DFT results

compound & space group & system & method & remark & result & lab value \\
\hline
V4Pd & Fmmm & at 12 GPa & DFT (r2SCAN) & - & mean density of states in a window of roughly ±0.2 eV centred on E$_{F}$ 1.108 states/eV per atom; G$_{H}$ 58.54 GPa; VRH Young's modulus 162.8 GPa; VRH Poisson's ratio 0.391; isotropic aggregate V$_{P}$ 6.377 km s⁻¹; polycrystalline shear wave velocity 2.703 km s⁻¹ & - \\
B2 TiRu & - & [111] axis strained uniaxially by -1% & TPSS & - & mean density of states in a window of roughly ±0.2 eV centred on E$_{F}$ 0.263 states/eV per atom; average Fermi velocity 6.865 10⁵ m/s; E$_{strain}$ 1.337 meV per atom; uniaxial tensile stress (negative in compression) -2.629 GPa & - \\
Fr3RbBrCl3 & Amm2 & on the lattice of Fr3KBrCl3 & mBEEF & - & calculated band gap 5.0 eV & - \\
Ti$_{3}$Sn & Pm-3m & ε$_{biax}$ = -1.6% in the (001) plane & DFT-LDA & doubtful: the average over energy may be far from the value at the Fermi level itself, and can even change the other way & mean density of states in a window of roughly ±0.2 eV centred on E$_{F}$ 1.386 states/eV per atom & - \\
Mn3Si & P63/mmc & spins 120° order & DFT (PBEsol) & - & mean density of states in a window of roughly ±0.2 eV centred on E$_{F}$ 1.085 states/eV per atom; largest local magnetic moment (spin contribution) 1.466 μ_B; energy relative to the ferromagnetically initialized state -12.18 meV per Mn atom & Mn3Si (Heusler type, Fm-3m): ordered moment = 0.2 μB (for Mn, Mn II site, approximate) \\
Rb$_{2}$LiAsF$_{6}$ & Fm-3m & - & hybrid DFT (HSE06) & - & mean atomic volume 15 Å³/atom & - \\
Pb$_{5}$S$_{2}$Se$_{2}$Te & C2/m & [010] axis strained uniaxially by -1.5% & hybrid DFT (HSE06) & - & calculated E$_{g}$^dir 0.785 eV; E$_{strain}$ 2.765 meV per atom; uniaxial tensile stress (negative in compression) -2.027 GPa & - \\
TaPd2Cu & I4/mmm & - & hybrid DFT (HSE06) & - & calculated band gap 0.0 eV & - \\
MgHg$_{2}$ZnTe$_{4}$ & P-4m2 & [001] axis strained uniaxially by +1% & r2SCAN+rVV10+SOC & - & reciprocal of the direction-averaged inverse hole effective mass 0.106 m0 & - \\
HfCuIr$_{2}$Co$_{2}$Al$_{2}$ & P-4m2 & ε$_{biax}$ = +3% in the (001) plane & DFT (PBEsol) & - & mean atomic volume 14 Å³/atom & - \\
HfIr5Sn4 & P4/mmm & - & DFT (r2SCAN) & - & formation energy from the elements -0.2 eV atom⁻¹ & - \\
Mg$_{2}$PdH$_{4}$ & I4/mmm & - & DFT (PBEsol) & - & mean atomic volume 9 Å³/atom & - \\